Simulation summary

Q: What does r²SCAN give for PbMnTaO5 (space group Pbam)?
A: The calculated band gap is 2.37 eV.

Task: estimate the r2SCAN+rVV10 with independent particles and HSE06's gap result for trigonal In4GaAl3Te8I4Br4 (space group #156).
Answer: spread of the onset of absorption between polarisations 0.67 eV, electronic permittivity by independent particles 5.79, limiting solar efficiency of a film 500 nm thick 11.9 % and absorption coefficient at 589 nm 0.05 per μm

Q: What does r2SCAN+U give for triclinic Li2Cu6Ti3GeO12 (space group #2)?
A: The net moment is 0.00 μB/atom.

Task: estimate the r²SCAN result for rhombohedral Ge5SeS4 (11-20) (space group #160).
Answer: surface energy 0.34 J/m2

Q: What does r²SCAN give for cubic PbW2O6 (space group #225)?
A: The net moment is 0.00 μB/atom.

Q: What does GGA-PBEsol give for Ba16NiZn2Si29 (space group Pmm2)?
A: The energy of formation is -0.44 eV/atom.

Q: What does HSE give for orthorhombic Rb2MgGeO4 (space group #29)?
A: The energy of formation is -2.03 eV/atom.

Task: estimate the r²SCAN result for Li3MgPt2H12 (space group P-4m2).
Answer: volume 8.1 Å³/atom

Q: What does revTPSS give for tetragonal Ca4Tm2Pb2CO (space group #123)?
A: The density is 6.86 g/cm³ and the states at Fermi level is 0.06 per eV per atom.

Q: What does r2SCAN+rVV10 give for monoclinic Y2HfGeTe6 (space group #12)?
A: The volume is 32.4 Å³/atom.

Task: estimate the r²SCAN result for MnHg2In4Sn2 (space group P2/m).
Answer: energy of formation 0.02 eV/atom

Task: estimate the GGA-PBEsol result for triclinic Zn(OH)2·H2O (space group #1).
Answer: bulk modulus 34 GPa

Task: estimate the r²SCAN result for trigonal Cs4BaSr3Sb3AsO12 (space group #143).
Answer: lattice thermal conductivity along a at 300 K by the Boltzmann equation in r2SCAN 1.36 W/(m K), lattice thermal conductivity along b at 300 K by the Boltzmann equation in r2SCAN 1.36 W/(m K), lattice thermal conductivity along c at 300 K by the Boltzmann equation in r2SCAN 0.50 W/(m K), free path beyond which half of the heat is carried at 300 K by the Boltzmann equation in r2SCAN 20.3 nm, mean lattice thermal conductivity with one isotope of each element at 300 K by the Boltzmann equation in r2SCAN 1.07 W/(m K) and lattice thermal conductivity in its best direction at 300 K by the Boltzmann equation in r2SCAN 1.36 W/(m K)

Task: estimate the GGA-PBEsol result for Ru4Os5Ga3Al3Si9 (space group P-1).
Answer: energy above competing phases 4 meV/atom

Q: What does GGA-PBEsol give for rhombohedral K3C4S (space group #166)?
A: The bulk modulus is 33 GPa.

Q: What does r2SCAN+rVV10 with independent particles and HSE06's gap, where absorption reaches 1 per μm give for CaGe5(P2Se6)3 (space group Pc) (gap: HSE06, wavelength: 589, thickness: 500) (remark: by direct transitions alone, 0.14 eV above the indirect gap)?
A: The photon energy at which absorption reaches 1 per μm is 2.45 eV.

Q: What does r²SCAN give for rhombohedral Co4Sn3Ge3Te6 (space group #148)?
A: The net moment is 0.00 μB/atom.

Task: estimate the r²SCAN result for hexagonal BaPd3Au2 (space group #191).
Answer: volume 20.5 Å³/atom

Task: estimate the r²SCAN result for CaRu2O6 (space group P-31m).
Answer: share of the positive part of the expansion at 300 K that modes with a negative Grüneisen parameter cancel, by r2SCAN 6 % and mean linear thermal expansion at 300 K in the full quasi-harmonic approximation by r2SCAN 6.7 10⁻⁶/K

Task: estimate the r²SCAN result for rhombohedral Y2SnO2S2 (space group #166).
Answer: density 4.98 g/cm³, energy above competing phases 75 meV/atom and cohesive energy 5.87 eV/atom

Q: What does r2SCAN+rVV10 give for monoclinic SrAlSiN3 (space group #9)?
A: The bulk modulus is 174 GPa.

Q: What does r2SCAN+U give for triclinic Nb3V3O8 (space group #2)?
A: The density is 5.95 g/cm³ and the energy above competing phases is 65 meV/atom.

Q: What does r2SCAN+rVV10 give for the (10-10) surface of CsHg3Cd3GeAs3Se12 (space group R3) (remark: may be polar)?
A: The surface energy is 0.52 J/m2.

Task: estimate the r²SCAN result for the (310) surface of CaNb2O6 (space group Pbcn).
Answer: surface energy 1.08 J/m2